DFT results

monoclinic zirconium dioxide in #14, Sn(Zr) center, charge -1, spin 1/2, about C1 symmetry, nucleus: O with 3 Zr at 2.12 to 2.21 Å, 2.53 Å from the atom with the most spin by PBEsol on HSE06 geometries (remark: this charge is never the stable one) => ¹⁷O Fermi contact term -23.6 MHz, anisotropic part b of the ¹⁷O hyperfine interaction (A∥ = a_iso + 2b) -4.96 MHz, CQ(¹⁷O) 0.65 MHz, ∫(ρ↑ − ρ↓) dV over the atom's Voronoi cell 0.043 electrons
alpha-Al2O3 in R-3c, Cl on O's site next to Si on Al's site, charge +1, spin 1/2, about C1 symmetry, nucleus: O with 1 Si at 1.72 Å and 3 Al at 1.89 to 2.15 Å, 1.72 Å from the atom with the most spin by r²SCAN on HSE06 geometries (remark: this charge is never the stable one; in a test radical the isotropic part was over 25% off the all-electron value) => ¹⁷O Fermi contact term -67.1 MHz, anisotropic part b of the ¹⁷O hyperfine interaction (A∥ = a_iso + 2b) -6.81 MHz
ferroelectric orthorhombic hafnia, nearest-neighbor Mg(Hf)–H(i) pair, charge 0, spin 1/2, about C1 symmetry, nucleus: O with 3 Hf at 2.02 to 2.21 Å, 2.6 Å from the atom with the most spin by PBEsol on HSE06 geometries (remark: this charge is never the stable one; the electron may be partly the host's own) => ¹⁷O Fermi contact term -9.13 MHz, anisotropic part b of the ¹⁷O hyperfine interaction (A∥ = a_iso + 2b) -17.1 MHz, CQ(¹⁷O) 1.75 MHz, ∫(ρ↑ − ρ↓) dV over the atom's Voronoi cell 0.108 electrons
HfZrO4 in Pc, W on Hf's site next to interstitial O, polar orthorhombic phase, Hf and Zr in alternate (001) planes, charge -1, spin 1/2, about C1 symmetry, nucleus: O with 1 W at 1.85 Å and 2 Zr at 2.30 to 2.38 Å, part of the defect, 1.85 Å from the atom with the most spin by r²SCAN on HSE06 geometries (remark: in a test radical the isotropic part was over 25% off the all-electron value) => ¹⁷O Fermi contact term 2.22 MHz, anisotropic part b of the ¹⁷O hyperfine interaction (A∥ = a_iso + 2b) 1.86 MHz